{"formula": "GaN", "case": "As–B complex (As_{N}–B_{Ga}), M_tot = 0 μ_B at q = +2, M_tot = 1 μ_B at q = +1", "xc": "HISS", "generalized coordinate change ΔQ, charge states +2/+1 [amu^½ Å]": 5.09, "max. atomic displacement, +2/+1 [Å]": 0.64}
{"formula": "4H-SiC", "sg": "P63mc", "case": "Be on Si's site next to Mg on Si's site, on the hexagonal site of Si and the hexagonal site of Si, net spin 1 μB at charge -1 and 0 μB at charge -2, in a metastable form at charge -2", "xc": "r2SCAN", "remark": "the spin is unsure", "generalized coordinate change ΔQ, charge states -1/-2 [amu^½ Å]": 0.65, "max. atomic displacement, -1/-2 [Å]": 0.06}